First-principles data

| crystal | space group | system | method | remark | result |
|---|---|---|---|---|---|
| BeZnIBr3 | P1 | - | r²SCAN+D3(BJ) | - | cell volume per atom 31.0 Å³ per atom |
| tetragonal BaLu3 | P4/mmm | constrained to the BaLa3 lattice | HSE06 hybrid DFT | - | electronic DOS in a window of about ±0.2 eV centered on the Fermi energy 1.633 states/eV per atom; Fermi velocity averaged over the Fermi surface 1.862 10⁵ m/s |
| tetragonal BaAg2Si2 | I4/mmm | (110) biaxial strain, ε = +2% | optB88-vdW | - | theoretical bandgap energy 0.00 eV |
| trigonal ZrTiSe2Te2 | P3m1 | -1% [11-20] uniaxial strain | HSE06+D3(BJ) | - | electronic DOS in a window of about ±0.2 eV centered on the Fermi energy 0.215 states/eV per atom; elastic strain energy 0.783 meV/atom; uniaxial normal stress (compression negative) -0.970 GPa |
| cubic CaNbO3 | - | - | r2SCAN meta-GGA | - | K0 194 GPa |
| trigonal Cd5ZnSTe5 | P3m1 | - | r2SCAN meta-GGA | - | frequency of the lowest Γ-point optical mode (negative values denote imaginary frequencies) 19.25 cm⁻¹; mean κ_lat (T = 300 K) 3.351 W/mK; lattice thermal conductivity perpendicular to the c axis at room temperature 3.662 W/mK; average κL at room temperature (isotopically pure) 3.392 W/mK |
| Mg2Pd3Sb | P-3m1 | - | HSE06 hybrid DFT | - | formation enthalpy -0.84 eV/atom |
| hexagonal CsSrCO3F | P-6m2 | - | vdW-DF2 | without LO-TO splitting | ω_max(Γ) 1330 cm⁻¹ |